SOGGA gives cubic AlCuPdRh in No. 216 (under 3 GPa pressure) a lowest optical phonon frequency at Γ (imaginary shown as negative) of 188.5 cm⁻¹.

HSE predicts that MoTiCN in P2/m has a calculated energy band gap of 0.00 eV.